Computed values

With PET-OMat-S (machine-learned potential), we obtain for ordered Ba0.5Sr0.5TiO3 in P4/mmm, tetragonal (+1.5% strain applied along the [001] axis) a V/N of 12.8 Å^3/atom.

Calculations on Ge2Si in Pmn2_1, orthorhombic with LDA yield a V/N of 21.3 Å^3/atom.

Calculations on HfSnO4 in Imma, orthorhombic with MACE-MPA-0 (machine-learned potential) yield a V/N of 15.8 Å^3/atom.

With PET-OMAD-S+D3(BJ) (machine-learned potential), we obtain for In6As3SbP2 in P31m a V/N of 27.3 Å^3/atom.